S5 Te1 Zn6 [Cm], -2% uniaxial strain along [100] | PBE | cell volume per atom 21.4 Å^3/atom
O1 Pb1, atomically thin sheet, +6% uniaxial strain in its plane, at right angles to a shortest lattice vector, other dimensions held | r²SCAN | theoretical E_g (direct) 2.608 eV